DFT (r2SCAN) predicts that Cs2BaCd2Te4 [C2/m] (remark: doubtful) has a hole mass (harmonic mean over directions) of 0.787 m_e.

DFT-PBEsol predicts that the (110) Zr3Ti2Zn surface [P4/mmm, #123] (6.4 Å thick film) (remark: doubtful) has a density of states within about 0.2 eV of the Fermi level of 1.522 states/eV per atom.

r2SCAN+SOC predicts that the (100) Hf2ZrNbN4 surface [I-4m2, #119] (11.2 Å thick film) has a work function of 2.33 eV.

DFT (r2SCAN) gives an Ag_Zn center in LiZn2GaO4 [I-42m, #121] (substituted fraction x = 1/8) a net spin moment of the cell of 1 μB and a largest spin moment on one atom of 0.312 μB.